DFT results

1. amorphous Si3N4 with 4.3 F and 4.3 NH per nm², reaction N-H* + Mo(PhEt)2 → N-Mo(PhEt)(PhEt·H)* (Mo(PhEt)2 = bis(ethylbenzene)molybdenum), 1.16 nm² cell, gas at 10 Pa: transition-state theory on optB88-vdW//r²SCAN+rVV10 (remark: r2SCAN+rVV10 missed its lab check on sticking probabilities; a lower path may exist; crowded by its periodic images; its edge-sharing tetrahedra may be unusually reactive; one patch of a glass that a learned potential made; the slab has a lower form; with estimated vibrations) log10 of the rate constant of the reaction from the adsorbed state in s⁻¹ (250 °C) -8.9
2. clean (110) surface of tungsten, reaction [C6H13S]* + HfCp(NMe2)3 → NMe2* + [C6H13S]Hf(C5H5)(NMe2)2 (HfCp(NMe2)3 = (cyclopentadienyl)tris(dimethylamido)hafnium) at a full inhibitor layer of hexanethiol (bound by HexSH → C6H13S* + ½ H2; 6.1 per nm²), 1.48 nm² cell, gas at 10 Pa: transition-state theory on r²SCAN+rVV10 (remark: not checked against measurements; from a constrained structure, not a true saddle; with estimated vibrations) log10 of the rate constant of the reaction from the adsorbed state in s⁻¹ (250 °C) -126.9
3. amorphous Si2N2O substrate exposing 1.7 NH2, 3.4 OH and 3.4 NH sites per square nanometer, reaction N-H* + Ru(PhEt)(Et-chd) → N-Ru(Et-chd)(PhEt·H)* (Ru(PhEt)(Et-chd) = (1-ethyl-1,4-cyclohexadiene)(ethylbenzene)ruthenium), 1.18 nm² cell, gas at 10 Pa: transition-state theory on rev-vdW-DF2//r²SCAN+rVV10 (remark: this method missed its lab check on sticking probabilities; a lower path may exist; crowded by its periodic images; its edge-sharing tetrahedra may be unusually reactive; one patch of a glass that a learned potential made; the slab has a lower form; with estimated vibrations) log10 of the rate constant of the reaction from the adsorbed state in s⁻¹ (250 °C) -6.7
4. clean (111) surface of copper, reaction [C3H2N2]H* + Ru(EtCp)2 → [C3H2N2]Ru(EtCp)* + EtCpH (Ru(EtCp)2 = bis(ethylcyclopentadienyl)ruthenium) at a full inhibitor layer of imidazole (bound by imidazole → C3H3N2* + ½ H2; 6.1 per nm²), 1.48 nm² cell, gas at 10 Pa: transition-state theory on optB88-vdW//r²SCAN+rVV10 (remark: not checked against measurements; from a constrained structure, not a true saddle; with estimated vibrations) log10 of the rate constant of the reaction from the adsorbed state in s⁻¹ (250 °C) -32.8
5. fully H-covered 4H-SiC(0001) with one adatom on each top Si site, reaction Si-H* + MoCl5 → Si-MoCl4* + HCl, 0.98 nm² cell, gas at 10 Pa: transition-state theory on optB88-vdW//r²SCAN+rVV10 (remark: r2SCAN+rVV10 missed its lab check on sticking probabilities; from a constrained structure, not a true saddle; on the hexagonally stacked one of this polytype's two terraces; with estimated vibrations) log10 of the rate constant of the reaction from the adsorbed state in s⁻¹ (250 °C) -7.5
6. amorphous SiO2 with 4.1×10¹⁴ OH/cm², reaction O-H* + Ru(tmm)(CO)3 → O-Ru(CO)3(tmm·H)* (Ru(tmm)(CO)3 = tricarbonyl(trimethylenemethane)ruthenium) at a full inhibitor layer of octylphosphonic acid (bound by OctPO3H2 + OH* → PC8H18O3* + H2O; 4.1 per nm²), less one molecule per cell,, 1.45 nm² cell, gas at 10 Pa: transition-state theory on rev-vdW-DF2//r²SCAN+rVV10 (remark: not checked against measurements; an unconfirmed saddle; one patch of a glass that a learned potential made; the reference layer relaxed to a lower form; the slab has a lower form; with estimated vibrations) log10 of the rate constant of the reaction from the adsorbed state in s⁻¹ (250 °C) -7.5
7. amorphous HfO2 with 6.7×10¹⁴ OH/cm², reaction O-H* + Hf(NO3)4 → O-Hf(NO3)3* + HNO3 at a full inhibitor layer of bis(dimethylamino)dimethylsilane (bound by SiMe2(NMe2)2 + H* → SiC4H12N* + C2H7N; 1.7 per nm²), 1.19 nm² cell, gas at 10 Pa: transition-state theory on optB88-vdW//r²SCAN+rVV10 (remark: not checked against measurements; an unconfirmed saddle; one patch of a glass that a learned potential made; with estimated vibrations) log10 of the rate constant of the reaction from the adsorbed state in s⁻¹ (250 °C) 12.8, log10 of the reverse rate constant in s⁻¹ (250 °C) 10.2, log10 of the reaction probability per collision (250 °C) 0.0
8. dimerized (100) face of Si0.5Ge0.5 (2×1 reconstruction, every dimer atom singly H-terminated), reaction Ge-H* + MoOCl4 → Ge-Cl* + MoHOCl3, 1.22 nm² cell, gas at 10 Pa: transition-state theory on rev-vdW-DF2//r²SCAN+rVV10 (remark: this method missed its lab check on sticking probabilities; an electron probably moves on adsorption; one random arrangement of the alloy; with estimated vibrations) log10 of the rate constant of the reaction from the adsorbed state in s⁻¹ (250 °C) 4.9